DFT results

Within PET-OMat-S (machine-learned potential), NiNb2S5 (Cmcm, #63) (remark: doubtful: it includes the strain energy of another functional's geometry) is found to have a heat of formation of -0.86 eV atom⁻¹. Within PBE+D3(BJ), ordered Sb2Se1.5Te1.5 (Pm, #6) is found to have a heat of formation of -0.16 eV atom⁻¹. PdCo6AgIn4 (Pmm2, #25) was studied in DFT (PBE), where its heat of formation equals 0.21 eV atom⁻¹. ordered In0.6Ga0.2Al0.2P (R3m, #160) was studied in SevenNet-0 (machine-learned potential), where its heat of formation equals -0.32 eV atom⁻¹.